First-principles data

[r²SCAN+rVV10] HfO₂ (polar orthorhombic, Pca2_1) co-doped with Al on 6.25% and Si on 3.12% of cation sites, with charge-compensating vacancies on 1.56% of the O sublattice, stress-free, one quasi-random Hf29Al2SiO63 cell: mean static permittivity (at fixed strain) = 26.0, static permittivity along the long axis a (at fixed strain) = 18.7, static permittivity along b (at fixed strain) = 25.2, static permittivity along the polar axis c (at fixed strain) = 34.0
[RPBE//r²SCAN+rVV10] hydroxylated α-Al2O3(0001), with 15.3 bridging OH per nm², reaction O-H* + SiMe3(NMe2) → O-SiMe3* + HNMe2 (first ligand exchange), 1.37 nm² cell (remark: r2SCAN+rVV10 missed its lab check on barriers; a higher saddle may lie on the way; a lower path may exist; no saddle was found; the by-product is still bonded): activation barrier (from the adsorbed state) = 2.74 eV
[HSE06 hybrid DFT] fluorine substituting for oxygen in amorphous indium gallium zinc oxide (In:Ga:Zn = 4:2:3), at an O site originally bonded to Ga at 1.83 Å, Zn at 2.03 Å, In at 2.18 Å (remark: a learned potential made the glass; not checked against measurements; one site in one model): reaction energy of filling the O vacancy (negative if favourable) (from ½F2, charge 0 when empty and +1 when filled, Fermi level at the conduction band minimum) = -4.99 eV, reaction energy of filling the O vacancy (negative if favourable) (from ½F2, charge +2 when empty and +1 when filled, Fermi level at the conduction band minimum) = -4.96 eV
[HSE06 on r²SCAN+rVV10 geometries] layered hexagonal (held flat) Zn0.67Mg0.33O with uncompensated vacancies on 2.08% of the O sites, stress-free, one quasi-random Zn32Mg16O47 cell (remark: this method missed its lab check): calculated band gap (counting any defect levels) = 2.39 eV
[HSE06 hybrid DFT] bcc Nb (remark: not checked against measurements): Fermi surface area summed over both spins = 75.7 Å⁻², mean Fermi velocity = 7.79 ×10⁵ m/s, density of states at the Fermi level = 1.20 states/(eV atom)
[r²SCAN+rVV10] Pt(111)-supported Ir6 cluster, lowest form found, unreacted with the surface (remark: this method missed its lab check; the program warned about an electronic state): energy per atom relative to the bulk metal = 1.40 eV, binding energy per atom against free atoms (positive if bound) = 6.17 eV, energy to split into adsorbed clusters of 4 and 2 atoms = 2.26 eV, energy to split into adsorbed clusters of 3 and 3 atoms = 2.46 eV
[r2SCAN meta-GGA] amorphous oxide with a metal composition of In:Ga:Zn = 2:2:1, Ga atom (bonded to 4 O at 1.79 to 1.99 Å), defect-free, quenched sample 7 (remark: such values missed their lab check; a learned potential made the glass): quadrupole coupling C_Q of ⁷¹Ga = 30.6 MHz, field-gradient asymmetry η = 0.71
[r²SCAN-D4//ωB97X-D3(BJ)] gas-phase dissociation Te(SiMe3) → Te + SiMe3 (remark: not checked against measurements): bond dissociation energy at 0 K = 2.84 eV
[LC-ωPBE-D3(BJ)/SMD//B3LYP-D4] cleavage of the Ge–O bond by HCl in water for the Ge(OH)F₂-OGe(OH)₃ cluster model of GeO₂, 3 further explicit waters, etchant at 1 mol/L, its parts already together, an alternative to the lowest path found, associative path (remark: this method missed its lab check): Gibbs energy barrier at 25 °C (largest rise from the reactants or any minimum reached first) = 28.1 kJ/mol
[r²SCAN+rVV10] AlMe2(OiPr) adsorbed on bare Si(100), with buckled dimers (p(2×2)), coverage 0.85 per nm², intact (remark: this method missed its lab check; counts from the monomer, though the vapour can be largely dimers; at best metastable, as a reacted form is lower in r2SCAN+rVV10): adsorption energy (negative if bound) = -2.83 eV
[LAK on r²SCAN geometries] amorphous oxide with a metal composition of In:Ga:Zn = 2:1:3, metal with the most spin at interstitial H (charge 0; with a neutral H atom or a hole on O) (remark: a learned potential made the glass; the isotropic part lacks core polarization; such forms are almost never the stable ones; most sites ionize in HSE06): isotropic ⁶⁷Zn hyperfine coupling (mean over 4 sites where that is Zn) = -19.0 MHz, isotropic ⁶⁷Zn hyperfine coupling (lowest of 4 sites where that is Zn) = -59.0 MHz, isotropic ⁶⁷Zn hyperfine coupling (highest of 4 sites where that is Zn) = 28.0 MHz, scatter (1σ) of the isotropic ⁶⁷Zn hyperfine coupling (over 4 sites where that is Zn) = 36 MHz
[r²SCAN+rVV10] initially bare MgO(100) after substitution of 0.7 O per nm², each by 2 Br, 1.41 nm² cell: mean Bader charge (added Br bonded to 2 Mg) = -0.88 e, mean Br-Mg bond length (added Br bonded to 2 Mg) = 2.772 Å
[r²SCAN+rVV10] Cu(100)-supported Ag5 cluster, lowest form found, unreacted with the surface (remark: this method missed its lab check; a larger cell may hold a lower, longer shape): binding energy per atom against isolated adatoms (positive if bound) = 0.21 eV, energy to detach one atom as an isolated adatom = 0.24 eV, energy per atom relative to the bulk metal = 0.13 eV, binding energy per atom against free atoms (positive if bound) = 3.05 eV, energy to split into adsorbed clusters of 3 and 2 atoms = 0.32 eV
[r2SCAN meta-GGA] amorphous InGaZnO4 of low density (5.53 g/cm³), Zn atom (bonded to 4 O; 2.45 Å from the defect) at an O vacancy holding two H (charge +2; as one H on metal and a hydroxyl; the missing O was bonded to 2 In and 1 Zn; nearest metals In at 2.1 Å, In at 2.1 Å, Zn at 2.6 Å, Zn at 3.6 Å and Zn at 3.6 Å) (remark: not checked against measurements; a learned potential made the glass; without the cell's charged background, about 0.2 eV higher per unit of positive charge; with the core hole its sign may differ): initial-state Zn 1s binding-energy shift (relative to its element's mean in the defect-free film) = 0.54 eV, initial-state Zn 1s binding-energy shift (relative to the same atom without the defect) = 0.60 eV
[scalar-relativistic CCSD(T)] an isolated pair of neutral Kr and Sb atoms, lowest electronic state found, relative to the separate atoms (remark: not checked against measurements): interaction energy (1.5 Å apart) = 36.06 eV, interaction energy (1.6 Å apart) = 25.34 eV, interaction energy (1.8 Å apart) = 12.71 eV, interaction energy (2 Å apart) = 6.671 eV, interaction energy (2.2 Å apart) = 3.805 eV, interaction energy (2.4 Å apart) = 2.468 eV
[HSE06 on r²SCAN geometries] In-Zn-O in the amorphous phase (In:Zn at. ratio 2:1), O atom (bonded to 2 In and 2 Zn; to 1 In and 2 Zn without the defect; 2.63 Å from the defect) at an O vacancy holding two H (charge 0; as two H on metals; the missing O was bonded to 4 In; nearest metals In at 2.1 Å, In at 2.2 Å, In at 2.7 Å, In at 3.0 Å and In at 3.5 Å) (remark: such values missed their lab check; a learned potential made the glass; the structure isn't a minimum in HSE06): quadrupole coupling C_Q of ¹⁷O = -3.76 MHz
[transition-state theory on optB88-vdW//r²SCAN+rVV10 (no better than guessing on published processes)] bare W(110) versus amorphous Si3N4 with 4.3 NH2 and 4.3 NH per nm², initial uptake of tetrakis(dimethylamido)hafnium after the inhibitor chlorotrimethylsilane (100 Pa; a full layer wherever it stays), precursor at 10 Pa (remark: r2SCAN+rVV10 missed its lab check on sticking probabilities; first steps on ideal surfaces, not a film's selectivity; one patch of a glass that a learned potential made; the slab has a lower form; this approach missed its lab check on selectivity; uptake on W(110) may be too high): log10 of the uptake rate on W(110) over that on Si3N4 (150 °C) = -7.6, log10 of the uptake rate on W(110) over that on Si3N4 (250 °C) = -6.5, log10 of the uptake rate on W(110) over that on Si3N4 (350 °C) = -5.5
[r²SCAN on rescaled PBEsol geometries] CoAl (space group Pm-3m), free-standing 1.2 nm thick (110) film, 6 atomic layers, with 8.9 F atoms/nm² adsorbed in an ordered layer on the top face, 300 K, current along [001] (remark: not checked against measurements): ballistic conductance per width = 8.94 G₀/nm, ballistic conductance per cross-sectional area = 0.579 ×10¹⁵ S/m², ratio to the bulk's ballistic conductance per area = 1.39, ratio to the bulk's conductivity (at the same constant relaxation time) = 1.01, ratio to the clean film's ballistic conductance (along the same crystal direction) = 0.845
[HSE06 ΔSCF on r²SCAN geometries] α-quartz SiO₂, Mg-S pair (Mg_{Si}–S_{O}), charge 0, atom: O with 1 Si at 1.68 Å, 1 S at 1.74 Å and 1 Mg at 2.06 Å, 1.3 Å from the defect (remark: such values missed their lab check): core-level O 1s binding-energy shift (relative to the perfect crystal) = 0.77 eV
[DFT-LDA] GaN in the flat-layer P6_3/mmc-type hexagonal structure (planarity imposed), 16.7% of cation sites occupied by Y, clamped to the wurtzite phase's (0001) plane at +3% biaxial strain, one quasi-random Ga40Y8N48 cell (remark: not checked against measurements): lattice constant a = 3.355 Å, lattice constant c = 4.769 Å
[r2SCAN meta-GGA] Ti-doped polar orthorhombic Hf₀.₅Zr₀.₅O₂ (Pca2₁) with Ti on 6.25% of cation sites, clamped to the polar phase's (111) plane at -3% biaxial strain, in its own lowest orientation, one quasi-random Hf15Zr15Ti2O64 cell (remark: not checked against measurements): shortest edge of the pseudocubic cell = 4.990 Å, middle edge of the pseudocubic cell = 5.008 Å, longest edge of the pseudocubic cell = 5.187 Å
[r²SCAN molecular dynamics] Si₃N₄, N PKA, β-Si3N4 structure, on a threefold axis, bonded to 3 Si, 182-atom cell at 0 K, kicked along [-0.01 0.26 -0.26 -1], 64° from pointing at a bonded neighbour, on a line that passes 1.5 Å from the N atom 2.4 Å ahead, one trajectory after a recoil of 17.2 eV: kinetic energy of the struck atom (at 27.96 fs) = 1.92 eV, kinetic energy of the struck atom (at 40.49 fs) = 1.28 eV, kinetic energy of the struck atom (at 60.24 fs) = 0.26 eV, kinetic energy of the struck atom (at 86.89 fs) = 0.37 eV, kinetic energy of the struck atom (at 132.51 fs) = 0.08 eV, kinetic energy of the struck atom (at 195.66 fs) = 0.23 eV
[HSE06 hybrid DFT] N_O defect in a-In-Zn-O (In/Zn = 1/1), at an O site originally bonded to Zn at 1.87 Å, Zn at 1.95 Å, In at 2.03 Å, Fermi level at the conduction band minimum, against ½N2 and ½O2 (remark: a learned potential made the glass; not checked against measurements, and a related check on crystals missed; one site in one model): formation energy (charge +1) = 4.95 eV, formation energy (charge -1) = 4.14 eV
[PBE0-D3(BJ)/SMD//B3LYP-D4] hydrolytic Si–O cleavage facilitated by aqueous H₂PO₄⁻ in a SiF₃-OSiH₃ cluster representing SiO₂, 3 further explicit waters, etchant at 1 mol/L, associative path (remark: this method missed its lab check): Gibbs energy of the reactant complex relative to the separated reactants (25 °C) = 23.1 kJ/mol, Gibbs energy of the first transition state relative to the separated reactants (Si-O forms, 25 °C) = 31.7 kJ/mol, Gibbs energy of the first intermediate relative to the separated reactants (adduct, 25 °C) = 1.6 kJ/mol, Gibbs energy of the second intermediate relative to the separated reactants (adduct, 25 °C) = -12.3 kJ/mol, Gibbs energy of the third intermediate relative to the separated reactants (adduct, 25 °C) = 13.4 kJ/mol, Gibbs energy of the fourth transition state relative to the separated reactants (Si-O breaks, 25 °C) = 32.4 kJ/mol